DFT results

According to r2SCAN meta-GGA, an Al_Si-B_C pair in 4H-silicon carbide (ground-state configuration in each charge state) (remark: not checked against measurements) has a relaxation volume (charge -1, Fermi level at the valence band top) of 8.3 Å³, a relaxation volume (charge -1, Fermi level at the conduction band bottom) of 8.0 Å³, a slope of the formation energy with tensile biaxial strain in the (001) plane (charge -1, Fermi level at the valence band top) of -155 meV/%, a slope of the formation energy with tensile strain under uniaxial stress along [100] (charge -1, Fermi level at the valence band top, minimum over orientations) of -105 meV/% and a slope of the formation energy with tensile strain under uniaxial stress along [100] (charge -1, Fermi level at the valence band top, maximum over orientations) of -41 meV/%. At the r2SCAN meta-GGA level, a S_O-Zr_Hf pair in monoclinic hafnium oxide (P21/c, #14) (ground-state configuration in each charge state) (remark: not checked against measurements) shows a relaxation volume (charge 0) of 4.0 Å³, a slope of the formation energy with tensile biaxial strain in the (001) plane (charge 0) of -293 meV/% and a slope of the formation energy with tensile strain under uniaxial stress along [100] (charge 0) of -13 meV/%. According to r2SCAN meta-GGA, a F_O-F_O pair in θ-alumina (C2/m, #12) (ground-state configuration in each charge state) (remark: not checked against measurements) has a relaxation volume (charge -1, Fermi level at the valence band top) of 9.1 Å³ and a relaxation volume (charge -1, Fermi level at the conduction band bottom) of 1.9 Å³.